Simulation summary

harmonic transition-state theory on RPBE//rev-vdW-DF2 predicts that surface decomposition of SiH3N(CH3)2* to SiH2N(CH3)2* + H* on the Si termination of tetragonal-phase MoSi2(112) (remark: the saddle has no imaginary mode on a rigid slab) has a base-10 logarithm of the forward reaction rate constant in s⁻¹ at 200 °C of 7.7, a base-10 logarithm of the forward reaction rate constant in s⁻¹ at 300 °C of 8.4, a base-10 logarithm of the forward reaction rate constant in s⁻¹ at 400 °C of 8.9, a log₁₀(k_−1/s⁻¹), reverse step, per site with θ = 1 for each reacting adsorbate, T = 300 °C of 0.7 and a log10 of the fraction of gas-phase collisions with the surface that lead to reaction at 300 °C of -8.3.

r2SCAN+rVV10 gives AsH3 adsorbed on methylated a-SiO2 (SiOCH model) with 2.8 Si-CH3 and 1.4 OH per nm² (in-plane cell area 1.45 nm²) (remark: one patch of a glass that a learned potential made; the slab may have a lower form) an adsorption-induced change in cell dipole moment, positive with the positive end outward of -0.04 e Å, an adsorption-energy ZPE correction of 0.04 eV and an entropy change upon adsorption within the harmonic approximation, T = 250 °C, p = 1 bar of -117 J/(mol K).

ωB97M-V/SMD//B3LYP-D4 with no outer waters gives [Al(C5H9NO2)(OH)(H2O)4]2+ (solvent: water) (octahedral, singlet, ligand bound by 1 carboxyl O, protonated at amine N; ligand, in any protonation state: L-prolinate) an intrinsic atomic orbital partial charge on aluminum of 1.50 e, an intrinsic atomic orbital charge on the L-prolinate ligand of 0.37 e, a mean IAO partial charge on the H₂O ligands of 0.19 e, an OH ligand charge (IAO) of -0.62 e and a highest IAO charge on any H atom of 0.449 e.

transition-state theory on r2SCAN+rVV10 predicts that the reaction Nb-O + H2O → Nb-OH + H-O of one molecule with one Nb-O bond in vitreous Nb2O5 (attack on Nb bonded to 6 O, cleaving one typical 2 Å bond to O that bridges 2 Nb at 163°) (remark: not checked against measurements; a learned potential made the glass; other bonds change too; the search is unsure in glasses with a metal; includes the molecule's move from another atom, where it may react more easily; rough, as the saddle's unstable mode wasn't resolved; the attacked bond doesn't fully break; no tunnelling or back reaction) has a log10(k/s⁻¹) at 400 °C, with the molecule already next to the bond of 2.8 and a log10(k/s⁻¹) at 900 °C, with the molecule already next to the bond of 6.9.

DD-PBE0 on HSE06 geometries gives Pt on the Si site in β-Si3N4 (P63/m) (charge +1, spin 1/2, about Cs symmetry, nucleus: Si with 4 N at 1.71 to 1.74 Å, 3.15 Å from the atom with the most spin) a spin density integrated over the atom's Voronoi cell of 0.004 electrons.

r2SCAN predicts that the Sn-N pair (Sn_{Ge}–N_{Ge}) in Ge-I (using measured cell parameters, net charge -1) has an average Bader charge of 2 Ge atoms 2.4 Å from the defect center of 0.52 e, a Bader effective charge of an individual Ge atom at a distance of 2.7 Å from the defect center of -0.05 e, a Bader effective charge of an individual Ge atom at a distance of 3.2 Å from the defect center of -0.10 e, an average Bader charge of 2 Ge atoms 3.6 Å from the defect center of -0.09 e, an average Bader charge of 2 Ge atoms 3.8 Å from the defect center of 0.00 e and an average Bader charge of 2 Ge atoms 3.9 Å from the defect center of -0.01 e.

PBEsol on r2SCAN+rVV10 geometries predicts that rutile-phase TiO2 with 1 substitutional Hf on the Ti sublattice per 16-formula-unit supercell (stress-free, space group Fmmm, the ideal rutile cell's axes a ≤ b) (remark: not checked against measurements) has a mean Born effective charge Z*aa of Ti of 6.24 e, an average Z*bb(Ti) of 6.24 e, an average Born effective charge of Ti along the c axis of 7.57 e, a mean Born effective charge Z*aa of Hf of 5.98 e, an average Z*bb(Hf) of 5.98 e and an average Born effective charge of Hf along the c axis of 7.10 e.

r2SCAN with HSE06 band edges gives a Mo interstitial in monoclinic HfO2 (remark: a lower state may be missing; less sure for a partly filled d or f shell; the host's gap may be too narrow) a (+2/+1) charge transition level above the VBM of 3.42 eV, a (+2/+1) charge transition level below the CBM of 2.27 eV, a (+1/0) charge transition level above the VBM of 4.27 eV and a donor ionization energy (+1/0) of 1.41 eV.

LAK on r2SCAN geometries predicts that an O atom (bonded to 1 Ga and 2 Zn; 2.94 Å from the defect) at an O vacancy holding one H (charge -1; as H on metal; the missing O was bonded to 4 Zn; nearest metals Zn at 1.8 Å, Zn at 1.8 Å, Zn at 2.2 Å, Zn at 2.7 Å and Zn at 3.3 Å) in amorphous GaZnO_x (Ga/Zn = 1/5) (remark: such values missed their lab check; a learned potential made the glass; metals trap two of the electrons, and in HSE06 such forms are almost never as stable as charge +1) has a nuclear quadrupole coupling constant C_Q of ¹⁷O of 4.52 MHz.

HSE06 predicts that F on C's site in C (Fd-3m) (charge 0, spin 3/2, about C3v symmetry, nucleus: C with 4 C at 1.47 to 1.55 Å, 1.47 Å from the atom with the most spin, mean of 3 alike) (remark: a state with opposed spins is lower; not HSE06's ground state) has an A(¹³C) principal value (smallest in magnitude) of -9.76 MHz, an intermediate-magnitude principal value of the ¹³C hyperfine tensor of -10.9 MHz, a largest-magnitude principal value of the ¹³C hyperfine tensor of -11.6 MHz and a core contribution to A_iso(¹³C) of 1.19 MHz.

r2SCAN+rVV10 predicts that one CO2 molecule in amorphous SiO2 with one OH group to six Si (modelled as Si36O75H6) (at one cell's bottleneck, centred 2.14 Å from the nearest atom of the undisturbed glass, closest contact O to H 1.83 Å, at the transition state) (remark: the glass is a bond-switching model; a lower path may be missing) has a highest harmonic vibrational wavenumber of the guest in the rigid glass of 2420 1/cm, a 2nd highest guest harmonic frequency in the frozen-host approximation of 1350 1/cm, a 3rd highest harmonic vibrational wavenumber of the guest in the rigid glass of 630 1/cm, a harmonic vibrational frequency of the guest's 4th highest mode with the glass atoms frozen of 620 1/cm, a harmonic vibrational frequency of the guest's 5th highest mode with the glass atoms frozen of 240 1/cm and a harmonic vibrational frequency of the guest's 6th highest mode with the glass atoms frozen of 200 1/cm.

ωB97M-V/SMD//B3LYP-D4 predicts that the intermediate in the aqueous cleavage of the Si-O bond of Si(CH2NH2)(OH)2-OSiH3 (a cluster model of a low-k film or a silane's monolayer) by OH⁻ (3 further explicit waters, etchant at 1 mol/L, associative path; at this point: adduct) has a Wiberg bond order between the central Si and the leaving O of 0.53, an IAO net charge q(Si) of the central atom of 1.77 e and an IAO partial charge of the leaving oxygen atom of -1.04 e.

PBEsol ΔSCF on r2SCAN+rVV10 geometries gives a C atom (in C4H10AlO; bonded to H, O and 2 C) of the adsorbed product of the step Si-H* + AlMe2(OiPr) → Si-AlMe(OiPr)* + CH4 on (2×1)-reconstructed Si(100) surface with each dimer atom capped by one H (surface concentration Γ = 0.85 nm⁻²) (remark: its lab check passed, but had no case like this; the product may have lower forms) a C 1s binding energy (referenced to the vacuum level of the adsorbate-free surface, calibrated to one measured line) of 290.87 eV.

r2SCAN+rVV10 predicts that a shorted capacitor of tetragonal (P4mm) BaTiO3 (001) between Ir(001) electrodes (17 cation planes thick, ending in TiO2, fcc Ir strained to fit the film, abrupt single-domain model) (remark: not checked against measurements; carriers spilled into the film in r2SCAN+rVV10, so barriers and fields reflect a pinned band edge, not the interface) has a normal component of the zero-field polarisation for the structure at the film's mid-thickness of 22.9 μC/cm² and an electric flux density at the center of the film of 21.8 μC/cm².

a collision-limit estimate on ωB97M(2)//PBE0-D3(BJ) gives the gas-phase reaction TiMe(NMe2)3 → TiMe(NMe2)2 + NMe2 (remark: not checked against measurements) a log10 of the upper-bound first-order rate constant (s⁻¹) in the high-pressure limit at 200 °C of -18.0, a log10 of the upper-bound first-order rate constant (s⁻¹) in the high-pressure limit at 300 °C of -11.3 and a log10 of the upper-bound first-order rate constant (s⁻¹) in the high-pressure limit at 400 °C of -6.5.

HSE06 gives ZrNi4Zn (F-43m) (geometry optimized at the r²SCAN level) a ballistic conductance per unit area across the (001) plane of 0.452 ×10¹⁵ S/m², a ballistic conductance per unit area across the (110) plane of 0.460 ×10¹⁵ S/m² and a ballistic conductance per unit area across the (111) plane of 0.464 ×10¹⁵ S/m².

r2SCAN gives SiC (P63mc) (4H, loaded perpendicular to the (10-10) planes, transverse cell dimensions clamped) an interatomic distance of the most elongated Si-C neighbor pair at 0% strain in tension of 1.885 Å, an interatomic distance of the most elongated Si-C neighbor pair at 1.2% strain in tension of 1.900 Å, an interatomic distance of the most elongated Si-C neighbor pair at 3% strain in tension of 1.923 Å, an interatomic distance of the most elongated Si-C neighbor pair at 6% strain in tension of 1.966 Å, an interatomic distance of the most elongated Si-C neighbor pair at 9% strain in tension of 2.017 Å and an interatomic distance of the most elongated Si-C neighbor pair at 12% strain in tension of 2.077 Å.

LAK on r2SCAN geometries predicts that an In atom (with a share of the trapped electrons; neighbours O at 2.11, 2.14, 2.32 and 2.47 Å; nearest metal Ga at 2.64 Å; 1.71 Å from the defect) at an O vacancy (charge 0; the missing O was bonded to 1 In and 2 Ga; nearest metals Ga at 1.6 Å, In at 1.7 Å, Ga at 2.5 Å, Zn at 3.0 Å and Ga at 3.5 Å) in a-InGaZnO4 (low density, 5.53 g/cc) (remark: such values missed their lab check, which had only other elements; a learned potential made the glass; the sign means little, as η is near 1) has a ¹¹⁵In quadrupolar coupling constant C_Q of 222 MHz and a quadrupolar asymmetry of 0.97.

r2SCAN gives Ge (Fd-3m) substitutionally doped with 1.4×10²¹ cm⁻³ In (3.12 at.%) (neutral dopants in a periodic supercell, undoped r2SCAN lattice parameters, without SOC, CBM taken at L) (remark: not checked against measurements) a distance of EF below the VB edge of 0.467 eV and a height of the conduction-band minimum (CBM) above the Fermi energy of 0.817 eV.

CCSD(T)//ωB97X-D3(BJ) gives gaseous RuCl4 (name: ruthenium tetrachloride) (remark: not checked against measurements; a ground state's spin is unsure; spin-contaminated) an EA_vert of 2.92 eV.

r2SCAN+rVV10//rev-vdW-DF2 predicts that the reaction of adsorbed cyclo[CCHCH(O)CHCHCH] with adsorbed O to adsorbed cyclo[CCCH(O)CHCHCH] and OH on Mo(321) (remark: the same calculation in rev-vdW-DF2 missed its lab check) has an Ea relative to separately adsorbed reactants of 1.22 eV.

r2SCAN predicts that a Zn atom (bonded to 4 O; 3.86 Å from the defect) at an O vacancy (charge +2; the missing O was bonded to 1 In, 1 Ga and 2 Zn; nearest metals Ga at 1.9 Å, In at 2.4 Å, Zn at 2.4 Å, Zn at 2.9 Å and Zn at 3.0 Å) in amorphous In-Ga-Zn oxide (In:Ga:Zn = 3:1:2) (remark: such values missed their lab check; a learned potential made the glass; includes a lasting rearrangement of the glass; the sign means little, as η is near 1) has a nuclear quadrupole coupling constant C_Q of ⁶⁷Zn of -21.3 MHz and a quadrupolar asymmetry of 0.93.

LAK + Landauer transport gives the asymmetric 35.4° grain boundary (1 -4 1)/(-11 -4 5) (Σ27) in CsCl-type IrAl (remark: the same calculation in r2SCAN missed its lab check on pure metals' clean boundaries; may not be converged) a RA of 10.3 fΩ m², a ⟨R⟩ for electrons impinging from the (1 -4 1) grain of 74.3 %, a ⟨R⟩ for electrons impinging from the (-11 -4 5) grain of 74.6 % and a ballistic Landauer conductance per unit area of 0.07264 ×10¹⁵ S/m².

HISS gives a Si-site vacancy in zincblende SiGe (ordered-alloy cell, N↑ − N↓ equivalent to 1 μB with defect charge +1 and 0 μB with defect charge 0) (remark: the spin is unsure; this method missed its lab check) a (+1/0) charge transition level above the VBM of 0.43 eV and a donor ionization energy (+1/0) of 0.92 eV.

CCSD(T)//PBE0-D3(BJ) gives the gas-phase reaction Ag(hfac)(N2) → Ag(hfac) + N2 (hfac: hexafluoroacetylacetonato) (remark: not checked against measurements) a bond dissociation energy at 298 K (as an enthalpy) of 38.1 kJ mol⁻¹.

PBE0-D3(BJ)//ωB97X-D3(BJ) predicts that the Cl-loss channel forming Al(NCO)⁻ in DEA to gaseous AlCl(NCO) (remark: not checked against measurements) has a 0 K thermochemical threshold energy of 2.81 eV.

r2SCAN+rVV10 gives an O vacancy at the 180° domain wall on (010) in polar orthorhombic (Pca2₁) Hf0.5Zr0.5O2 (tetragonal pattern preserved, polar layers aligned, layered cation ordering along c, charge state +1, defect at (0.25, 0.75, 0.25) in the nonpolar parent cell, 3-fold coordinated O site, one defect per 53 Å² of wall area) (remark: not checked against measurements; uncorrected for its images' field, which can attract the wall) an absolute domain-to-domain energy difference of the defect of 0.043 eV.

r2SCAN gives Ga on the Al site in TiAl3 (I4/mmm) (most favorable crystallographically distinct site) a q_Bader(Ga) of -0.88 e, a Ga site moment, m(Ga) of 0.0 μB, a relaxation volume ΔV_rel of -0.2 Å3, a shortest Ga-Ti interatomic distance of 2.68 Å and a shortest Ga-Al interatomic distance of 2.88 Å.

PBE0-D3(BJ)//ωB97X-D3(BJ) predicts that gaseous Cu(allyl)2 (name: bis(allyl)copper) (remark: not checked against measurements) has a VIE of 6.27 eV, an ionization energy (adiabatic) of 5.82 eV, an EA_vert of 0.55 eV, an AEA with rearrangement upon electron attachment of 1.78 eV and a vertical detachment energy of the rearranged anion of 2.64 eV.

HISS gives an O vacancy with added H near the interface of orthorhombic Hf0.5Zr0.5O2(100) on amorphous SiO2 (depth into orthorhombic Hf0.5Zr0.5O2 from interface 1: 0.3 Å) (remark: one site in one model; includes a wider rearrangement of the stack; not checked against measurements) a detachment energy of hydrogen as a free atom, with the charge state staying at -1 of 3.18 eV and a binding energy (positive if bound) relative to a free H atom (Fermi level at the CBM of orthorhombic Hf0.5Zr0.5O2) of 2.53 eV.

PBEsol on r2SCAN+rVV10 geometries predicts that Ba-doped SrTiO3 perovskite (4 Ba replacing Sr per 8 f.u.) (one quasi-random cell, (001) film at -2% biaxial strain, space group P42mc, pseudocubic axes a ≤ b) (remark: this method missed its lab check; for one orientation of the dopants) has an electronic dielectric constant along a of 6.24, a relative permittivity at optical frequencies for E ∥ b of 6.24 and a high-frequency dielectric constant along c of 5.44.

DD-PBE0 on HSE06 geometries predicts that a N-on-Al antisite in 2H-AlN (charge +1, spin 1/2, about Cs symmetry, nucleus: N with 3 N at 1.44 to 1.45 Å, part of the defect and with the most spin) has an a_iso(¹⁴N) of 97.2 MHz, a dipolar hyperfine coupling T of ¹⁴N (A∥ = A_iso + 2T) of 34.4 MHz, a ¹⁴N NQCC of -4.63 MHz and a spin density integrated over the atom's Voronoi cell of 0.541 electrons.